Calculated properties

Mg$_2$Cu$_3$Ge (R-3m, no. 166), Al incorporated on the Ge sublattice (AlGe), 1 out of 4 / r²SCAN / lattice constant a 5.011 Å / lattice constant c 12.02 Å / mean distance from the doped site to its 6 nearest neighbours 2.467 Å / change in volume per atom 0.086 %
Ga$_2$AlN$_2$P (P6$_3$mc, no. 186), Sb incorporated on the P sublattice (SbP), 1 out of 6 / r²SCAN / lattice constant a 3.384 Å / lattice constant c 16.93 Å / mean distance from the doped site to its 4 nearest neighbours 2.474 Å / change in volume per atom 2.453 %